Calculated properties

HSEsol run on UNi2Sn (space group Fm-3m), neutral Sn vacancy, 32-atom cell finished: DOS near EF (about ±0.4 eV) = 0.530 states/eV per atom, spin polarization near the Fermi level = 33.34 %, net magnetic moment of the simulation cell (spin only) = 15.07 μB, maximum local spin moment = 1.863 μB
BEEF-vdW run on RhPt2B (rhodium platinum boride) (space group Pmmn, no. 59), v_Pt^0, supercell size: 32 atoms finished: DOS near EF (about ±0.4 eV) = 0.697 states/eV per atom
DFT-HSE06 run on Nb2W8Mo (space group C2/m), (001) surface, 13.7 Å film finished: DOS near EF (about ±0.2 eV) = 0.553 states/eV per atom
SOGGA run on ScPdSi (scandium palladium silicide) (space group Pnma, no. 62) finished: DOS near EF (about ±0.4 eV) = 0.592 states/eV per atom
DFT-r2SCAN run on intermetallic Ba2Rh (space group P-3m1, no. 164), (11-20) face, film thickness 6.6 Å finished: average nearest-neighbor distance = 2.750 angstrom, slab thickness between the outermost nuclei = 4.525 angstrom, shortest nearest-neighbor distance = 2.597 angstrom
mBEEF run on ordered Hf0.5Ti0.5As0.5P0.5 (space group P-3m1, no. 164), Sb_As, sublattice concentration 1/8 (remark: doubtful: it includes the strain energy of another functional's geometry) finished: energy of substitution = 1.04 eV
DFT-PBEsol run on ZrPtSi (zirconium platinum silicide) (space group P-62m, no. 189) finished: lowest ω_opt(Γ) (< 0 if imaginary) = 66.64 1/cm
DFT-PBEsol run on intermetallic Ti3Co5Al2 (space group P4/mmm, no. 123), (110) face, film thickness 4.1 Å finished: magnetization M = 0.00 μB/atom
PBEsol+DMFT run on intermetallic TiVRhGa (space group F-43m, no. 216), Cu_Rh, sublattice concentration 1/8 finished: largest paramagnetic-state d-shell local moment at long times = 2.514 μB, maximum equal-time d-shell moment = 2.887 μB
r2SCAN+rVV10 run on AuAsTe (space group C2/m), (100) surface, 5.9 Å film (remark: doubtful: it includes the strain energy of another functional's geometry) finished: surface formation energy = 0.39 J/m²
DFT-r2SCAN run on intermetallic Sr2CuGa (space group R3m, no. 160), (11-20) face, film thickness 6.5 Å finished: surface formation energy = 0.67 J/m²
vdW-DF-C09 run on Sc3Cu3SiGe2 (space group P31m), Au substituting for Cu, 1 in 9 (remark: doubtful: it includes the strain energy of another functional's geometry) finished: energy of substitution = -0.19 eV
r2SCAN+rVV10 run on intermetallic Ca2Ni2Zn (space group Immm, no. 71), (100) face, film thickness 8.2 Å finished: work function = 3.13 eV
GW (G0W0 from r2SCAN) run on CuBC4N4 (copper(I) tetracyanoborate) (space group P-43m, no. 215) finished: calculated largest eigenvalue gap in the neighborhood of the Fermi level = 5.247 eV, calculated highest occupied to lowest unoccupied eigenvalue gap = 5.247 eV
PET-OMat-S (machine-learned potential) run on PdGa4Al (space group I4/mcm) finished: compression modulus = 77 GPa
MACE-MPA-0 (machine-learned potential) run on Y2MnSi2 (yttrium manganese silicide) (space group C2/m, no. 12), Si_Mn^0, relative to the pure elements, supercell of 30 atoms finished: formation enthalpy = 0.30 eV
revPBE0 run on ordered AgTe0.5S0.5 (space group Pc, no. 7) finished: calculated largest eigenvalue gap in the neighborhood of the Fermi level = 1.745 eV, calculated highest occupied to lowest unoccupied eigenvalue gap = 1.745 eV
DFT (LDA) run on Cu2Ni3Ge2 (space group R-3m), (0001) surface, 12.3 Å film finished: work function = 4.48 eV
DFT (LDA) run on Sc5GaN6 (scandium gallium nitride) (space group C2/m, no. 12), (010) face, film thickness 14.1 Å finished: ionisation energy = 3.80 eV
DFT-HSE06 run on SrRu2GeAs (space group I4mm), neutral As vacancy, 25-atom cell finished: DOS near EF (about ±0.4 eV) = 0.343 states/eV per atom
GAM run on anti-CdI2-type dititanium monoxide, Bi_Ti, sublattice concentration 1/18 finished: DOS near EF (about ±0.4 eV) = 0.537 states/eV per atom
OFR2 run on delta-tungsten monocarbide, Cd_W, sublattice concentration 1/18 (remark: doubtful: it includes the strain energy of another functional's geometry) finished: energy of substitution = 5.87 eV
DFT-r2SCAN run on Nb8Ni (space group I4/mmm) finished: crystallographic density Dx = 8.595 g/cm3, average nearest-neighbor distance = 2.782 angstrom, unit-cell edge length a = 9.636 angstrom, cell length c = 3.337 angstrom, mean Nb–neighbor distance (12 nearest neighbors) = 2.956 angstrom
Stillinger-Weber (force field) run on ordered Cd0.25Zn0.75Se0.5Te0.5 (space group P3m1, no. 156) (remark: without LO-TO splitting) finished: ω_max(Γ) = 309 1/cm